a-InGaZnO4 at a low density of 5.53 g/cm³, In atom (with a share of the trapped electrons; neighbours O at 2.11, 2.14, 2.21, 2.24 and 2.34 Å; nearest metal In at 3.03 Å; 4.46 Å from the defect) at interstitial H (charge -1; as a hydroxyl; nearest metals Ga at 2.4 Å, In at 2.8 Å, In at 2.8 Å, Ga at 2.9 Å and Zn at 2.9 Å); LAK on r²SCAN geometries (remark: such values missed their lab check, which had only other elements; a learned potential made the glass; it may ionize in a larger cell; metals trap two of the electrons, and in HSE06 such forms are almost never as stable as charge +1; includes a lasting rearrangement of the glass); ¹¹⁵In quadrupolar coupling constant C_Q 149 MHz; η (EFG) 0.26